## Cd3Zn3S4Te2 in Cm, #8, neutral Te-site vacancy (V_Te) (next to 1 Cd and 3 Zn), 36-atom supercell, referenced to the pure elements
hybrid DFT (HSE06) results
defect formation energy: 2.25 eV

## Hf3CoPt2Ge3 in Amm2, #38
DFT (r2SCAN) results
volumetric mass density: 13.74 g cm⁻³
mean NN distance: 2.534 Å
lattice parameter along the a axis: 3.886 Å
lattice constant b: 11.63 Å
c-axis lattice parameter: 6.428 Å
mean bond length at the Pt site for 12-fold coordination: 2.863 Å

## InSnSe3 in P-31m, #162, two-dimensional crystal, 1L nanosheet
r2SCAN+D3(BJ) results
conduction band minimum below the vacuum level: 4.68 eV

## Ba2Zn6Sn3 in P31m, Cs substituting for Ba, 1 in 6
hybrid DFT (HSE06) results
substitution energy: 2.01 eV

## KBiSTe(11-20) surface in R3m, #160, d_slab = 8.6 Å
DFT (PBEsol) results
ionization energy: 4.49 eV

## BaIr4Si4 in I4/m, #87
DFT (LDA) results
electronic density of states near the Fermi level (within about 0.2 eV): 0.310 states/eV per atom

## VNi2Zn in P4/mmm, #123
DFT (r2SCAN) results
electronic density of states near the Fermi level (within about 0.4 eV): 0.673 states/eV per atom

## HgB2SnO6 in R-3, #148, neutral B on the Hg site (B_Hg), 40-atom supercell, referenced to the pure elements
hybrid DFT (HSE06) results
remark: doubtful: it includes the strain energy of another functional's geometry
defect formation energy: 0.20 eV